| Crystal | Symmetry | System | Theory | Result |
|---|---|---|---|---|
| PbMg3Ga8Sn4N16 | #119 | - | r²SCANh | theoretical Eg 0.57 eV |
| MnCo5Al4 | #123 | (110) surface plane | RPBE | ΔE_H (RPBE) -0.59 eV; ΔE_S (RPBE) -2.28 eV; DFT-RPBE ΔΔE_ads(H − S) 1.68 eV |
| Ga3SiCN3 | Pm | Cu on Ga's site | r²SCAN, against HSE06's band edges | energy of the defect's acceptor level (E_VBM = 0) 1.29 eV; deepest defect level measured from the nearest band edge 1.29 eV |
| G-phase Ta6Ni16Ge7 | - | - | r2SCAN | average formation energy E_f for a vacancy set 1.02 eV |